First-principles data

Within DFT-PBEsol, neutral sulfur on the phosphorus site (SP) in a sheet of AlPSiS (48-atom cell, from the pure elements) is found to have an E_form of 0.34 eV.
Within DFT-r2SCAN, an iron dopant on a vanadium site (Fe_V) in triclinic VLi3OF5 [P1] (1 in 4) is found to have a total magnetic moment per cell of 7 μB and a highest spin moment of any atom of 3.050 μB.
Within rev-vdW-DF2, triclinic Pt4Hf2Se8Te3S [P1] is found to have a ρ of 8.480 g/cm3, a nearest-neighbor distance averaged over all atoms of 2.552 angstrom, an a-axis length of 7.085 angstrom, a b of 7.087 angstrom, a c-axis lattice parameter of 9.637 angstrom and an average distance from Te to its 3 nearest neighbors of 2.788 angstrom.
A neutral Ir-on-Ta antisite in ZrTa2Ir2Ga2 [R-3m] (28-atom cell, from the pure elements) was studied in PET-OMAD-S (machine-learned potential), where its E_form equals -0.73 eV.
Within DFT-HSE06, a neutral nitrogen vacancy defect (VN) in hexagonal AlTaTiN [P-6m2] (32-atom cell, from the pure elements) (remark: doubtful: it includes the strain energy of another functional's geometry) is found to have an E_form of 2.92 eV.
Within DFT-HSE06, a (100) film of HfGe2BiO8 (about 10 Å thick) is found to have a theoretical band gap Eg of 0.00 eV.
Within DFT-PBEsol, cubic Al4FeV3Mn8 [Pm-3m] (remark: doubtful) is found to have a ΔHf of -0.26 eV atom⁻¹.
Within DFT (LDA), a neutral lead vacancy defect (VPb) (site 2 of 4) in orthorhombic HgPb7Te8 [Pmmm] (32-atom cell) is found to have a theoretical gap between the highest occupied and lowest unoccupied levels of 0.000 eV.
Within DFT-HSE06, a gallium dopant on an indium site (GaIn) (12-fold site) in tetragonal In5IrCe [P4/mmm] (1 in 20) (remark: doubtful: it includes the strain energy of another functional's geometry) is found to have a substitution energy E_sub of 0.12 eV.
Within mBEEF, a neutral arsenic vacancy defect (VAs) in tetragonal Al3AsSb2 [I-4m2] (54-atom cell, from the pure elements) (remark: doubtful: it includes the strain energy of another functional's geometry) is found to have an E_form of 4.48 eV.
A copper dopant on an iridium site (CuIr) in tetragonal In6Ir [P4/mmm] (1 in 4) was studied in MACE-MPA-0 (machine-learned potential), where its substitution energy E_sub equals 0.59 eV.
the monoclinic Ag3PtMg2O6 (010) surface [C2/m] (13.8 Å film) was studied in DFT (LDA), where its density of states N(E) averaged over approximately EF ± 0.2 eV equals 0.594 states/eV per atom.
An yttrium dopant on a uranium site (YU) in monoclinic Ru2USi2 [C2/m] (1 in 6) was studied in DFT-r2SCAN, where its density of states N(E) averaged over approximately EF ± 0.4 eV equals 0.600 states/eV per atom, its spin polarisation of the electronic states near the Fermi level equals 5.25 %, its total magnetic moment per cell equals 2.3 μB and its highest spin moment of any atom equals 2.221 μB.
Within DFT-PBEsol, a bismuth dopant on a silicon site (BiSi) in tetragonal Ca2GeSiN4 [I-4] (1 in 4) is found to have a substitution energy E_sub of 6.57 eV.
Within DFT-PBEsol, monoclinic Pt3CoFe2 [P2/m] is found to have a bulk modulus K of 235 GPa.
The (110) surface of LiGaO2 [I-42d] (9.5 Å film) was studied in r²SCAN+D3(BJ)-ATM, where its E_vac − E_CBM equals 3.24 eV.
A (001) thin film of InCuAu (about 14 Å thick (on the ordered crystal's own axes), with Al for the outermost In) was studied in DFT-r2SCAN, where its work function Φ equals 4.66 eV.
Within DFT-PBEsol, Ta substituting for Cr in L12 CrPt3 [Pm-3m] (1 in 8) is found to have a substitution energy E_sub of -2.10 eV.
Within r²SCAN+SOC, TlCdAsBr6 [P312] is found to have a theoretical band gap Eg of 2.56 eV.
Within DFT-r2SCAN, rhombohedral BiAu3Ca4 [R-3m] is found to have an elastic stiffness coefficient c33 of 42.51 GPa, an elastic stiffness coefficient c44 of 22.70 GPa, a Poisson's ratio (Hill) of 0.294, a polycrystalline P-wave velocity of 2.978 km/s, a transverse sound velocity vt of the polycrystalline aggregate of 1.610 km/s and a Debye temperature from elastic constants of 180.6 K.
A neutral Ca interstitial in Ba2Ca2PBiO [I4mm] (35-atom cell, from the pure elements) was studied in DFT-HSE06 (remark: doubtful: it includes the strain energy of another functional's geometry), where its E_form equals 2.73 eV.
A ruthenium dopant on an aluminum site (RuAl) in rhombohedral lanthanum aluminium oxide [R-3c] (1 in 8) was studied in r²SCAN+D3(BJ)-ATM, where its total magnetic moment per cell equals 1 μB.
A ruthenium dopant on a silicon site (RuSi) in AlB2-type yttrium disilicide (1 in 16) was studied in vdW-DF2, where its density of states N(E) averaged over approximately EF ± 0.4 eV equals 0.426 states/eV per atom.
Within GAM, a neutral Mg vacancy (13-fold site) in Mg6YAg4 [P-6m2] (33-atom cell, from the pure elements) (remark: doubtful: it includes the strain energy of another functional's geometry) is found to have an E_form of 0.85 eV.